Simulation summary

1. Sc4As3Te (Cmmm), zirconium on the scandium site (next to 5 As and 1 Te), 1 in 16: SCAN+rVV10 (remark: doubtful: it includes the strain energy of another functional's geometry) ΔE_sub 0.77 eV
2. Pt6Rh2Ru(010) surface (C2/m), 7.7 Å film: HSE03 E_vac − EF 5.53 eV